Calculated properties

Calculations on an F atom (in F5W; bonded to W; accepting an H bond from O; one of 5 alike) of the adsorbed product of the step O-H* + WF6 → O-WF5* + HF on dimer-reconstructed Si0.5Ge0.5(100) bearing OH on Si and H on Ge in all dimers, in an alternating left-right pattern along the row (coverage 0.82 per nm²) with r2SCAN+rVV10 (remark: one random arrangement of the alloy; the product may have lower forms) yield an interatomic distance between bonded F and W atoms of 1.89 angstrom, a H···acceptor distance of the hydrogen bond accepted from O of 2.17 angstrom and a vertical position with respect to the top non-H surface atom prior to adsorption of 0.1 angstrom.